Calculated properties

Formula & Space group & Case & Theory & Remark & Result \\
\hline
Mg3Sn3S5Se & P3m1 & - & PET-OMAD-S (machine-learned potential) & - & lowest optical phonon at the zone centre (negative if imaginary) 42.11 cm⁻¹ \\
ordered GaTe0.5Se0.5 & R3m & -1.5% equibiaxial strain in (0001) & PBEsol+D3 & - & lowest optical phonon at the zone centre (negative if imaginary) 49.57 cm⁻¹ \\
CuZrWO6 & P42nm & - & PET-OMat-S (machine-learned potential) & - & lowest optical phonon at the zone centre (negative if imaginary) -161.6 cm⁻¹ \\
4H-germanium & - & -2.4% equibiaxial strain in (0001) & GFN1-xTB (tight binding) & - & lowest optical phonon at the zone centre (negative if imaginary) 39.68 cm⁻¹ \\
Hf2PtCu & P4/mmm & - & PBE & - & lowest optical phonon at the zone centre (negative if imaginary) 80.61 cm⁻¹ \\
ordered ZnS0.5Se0.5 & P-4m2 & -1.5% uniaxial deformation along [100] & PBEsol & - & lowest optical phonon at the zone centre (negative if imaginary) 69.02 cm⁻¹ \\
indium(II) telluride & - & ultrathin sheet, strained +2% along both in-plane axes & PBE & - & lowest optical phonon at the zone centre (negative if imaginary) 31.06 cm⁻¹ \\
H2HfWO6 & R-3 & - & PET-MAD-S 1.6 (machine-learned potential) & - & lowest optical phonon at the zone centre (negative if imaginary) -1502 cm⁻¹ \\
ZnMn2Te3 & P-3m1 & - & SevenNet-l3i5 (machine-learned potential) & doubtful: it relaxed to a cell whose proportions differ from the given one's by over 8% & lowest optical phonon at the zone centre (negative if imaginary) 22.64 cm⁻¹ \\
2H-LiNbS2 & P63/mmc & -3.6% uniaxial deformation along [11-20] & vdW-DF & - & lowest optical phonon at the zone centre (negative if imaginary) 57.61 cm⁻¹ \\
RbSe4I & F-43m & - & MACE-MPA-0 (machine-learned potential) & - & lowest optical phonon at the zone centre (negative if imaginary) -106.1 cm⁻¹ \\
CaMg2Bi2 & P-3m1 & -4.5% uniaxial deformation along [11-20] & SevenNet-0 (machine-learned potential) & - & lowest optical phonon at the zone centre (negative if imaginary) 51.41 cm⁻¹ \\
WSSe & - & sheet, -2.4% biaxial strain in its plane & GFN1-xTB (tight binding) & - & lowest optical phonon at the zone centre (negative if imaginary) 216.6 cm⁻¹ \\
ordered Cd0.5Hg0.5Se0.5Te0.5 & P3m1 & - & MACE-MPA-0+D3(BJ) (machine-learned potential) & - & lowest optical phonon at the zone centre (negative if imaginary) 23.74 cm⁻¹ \\
ZnTaO3 & Pm-3m & - & PBE & - & lowest optical phonon at the zone centre (negative if imaginary) -122.1 cm⁻¹ \\
MgBi & P-6m2 & - & PET-OMAD-S (machine-learned potential) & - & lowest optical phonon at the zone centre (negative if imaginary) 121.9 cm⁻¹ \\
ordered Hf0.25Zr0.75N & C2/m & - & PBEsol & - & lowest optical phonon at the zone centre (negative if imaginary) 107.4 cm⁻¹ \\
SrCd2As2 & P-3m1 & - & optB88-vdW & doubtful: the differences between the cells may be largely numerical noise or rounding & lowest optical phonon at the zone centre (negative if imaginary) 63.08 cm⁻¹ \\
VNi4Si10 & R-3m & - & SevenNet-0 (machine-learned potential) & - & lowest optical phonon at the zone centre (negative if imaginary) 43.19 cm⁻¹ \\
K3Sb2Cl9 & P321 & - & PBEsol & - & lowest optical phonon at the zone centre (negative if imaginary) -50.54 cm⁻¹; mean electronic relative permittivity 3.418; long-wavelength refractive index (mean over directions) 1.849; birefringence (extraordinary less ordinary index) 0.002 \\
Sr2ZrSnO6 & C2/m & - & rigid-ion Morse (force field) & - & lowest optical phonon at the zone centre (negative if imaginary) 45.57 cm⁻¹ \\
PtZrP2 & P4/nmm & - & r2SCAN & - & lowest optical phonon at the zone centre (negative if imaginary) -99.96 cm⁻¹ \\
MoSeTe & - & ultrathin sheet, -0.75% in-plane uniaxial strain perpendicular to the shortest lattice vector & PET-OMat-S (machine-learned potential) & - & lowest optical phonon at the zone centre (negative if imaginary) 132.9 cm⁻¹ \\
ordered In0.5Ga0.5P0.5Sb0.5 & Pmm2 & +2% biaxial strain parallel to (001), zero out-of-plane strain & CHGNet 0.3.0 (machine-learned potential) & doubtful: it relaxed to a cell whose proportions differ from the given one's by over 8% & lowest optical phonon at the zone centre (negative if imaginary) 55.60 cm⁻¹ \\